| Compound | Case | Functional | Remark | Energy change on filling the oxygen vacancy from ½F₂ (charge 0 before and +1 after, Fermi level at the conduction band edge, negative if favourable) [eV] | Energy change on filling the oxygen vacancy from ½F₂ (charge +2 before and +1 after, Fermi level at the conduction band edge, negative if favourable) [eV] |
|---|---|---|---|---|---|
| F on O's site in amorphous InGaZnO4 (cooled at 3 K/ps) | at an O site originally bonded to Ga at 1.84 Å, In at 2.06 Å, In at 2.12 Å | HISS | a learned potential made the glass; not checked against measurements; one site in one model | -4.27 | -5.24 |